| compound | space group | case | theory | result |
|---|---|---|---|---|
| CaBi6S4 | P-3m1 | - | r2SCAN | crystallographic density D_x 7.08 g cm⁻³; E_hull (compound itself excluded from the hull) 49 meV atom⁻¹; cohesive energy per atom 3.10 eV/atom; density of states at the Fermi level 0.09 per eV per atom |
| ordered Hf0.5Zr0.5O2 | I-4m2, No. 119 | temperature: 300 | Boltzmann equation in r2SCAN | BTE-calculated mean phonon thermal conductivity κ_ph at 300 K using the r²SCAN functional 13.89 W m⁻¹ K⁻¹; lattice thermal conductivity along the least conductive direction at 300 K (r2SCAN) 6.89 W m⁻¹ K⁻¹; κ_L,max/κ_L,min (r2SCAN, 300 K) 2.5; mode-averaged phonon linewidth normalized by frequency at 300 K with the r2SCAN meta-GGA 1.7 %; off-diagonal fraction κ_OD/κ_L at 300 K (BTE, r2SCAN) 2.01 % |
| EuSe6Ta2W | P-6, No. 174 | temperature: 300 | Boltzmann equation in PET-OMat, on a structure that the potential relaxed and DFT didn't | ratio of coherences' conductivity κ_C to total lattice thermal conductivity at 300 K (Boltzmann equation, machine-learned force field) 0.88 %; fractional four-phonon scattering rate Γ_4/Γ_tot of heat-carrying phonons at 300 K from the Boltzmann transport equation (BTE) using an ML interatomic potential 4.2 %; mean free path above which phonons carry half of the heat at 300 K (Boltzmann transport, machine-learned potential) 53.2 nm; 300 K lattice thermal conductivity (LTC) along a from the Peierls–Boltzmann equation using a machine-learned potential 6.90 W m⁻¹ K⁻¹; lattice thermal conductivity along the b axis at 300 K from the Boltzmann transport equation with a machine-learning potential 6.90 W m⁻¹ K⁻¹; phonon thermal conductivity along the c axis at 300 K from the BTE with an ML potential 2.44 W m⁻¹ K⁻¹ |
| Ga2InLi | P4/mmm, No. 123 | - | r2SCAN | r2SCAN square-wire resistivity ρ (w = 8 nm, T = 300 K) 19.2 μΩ cm |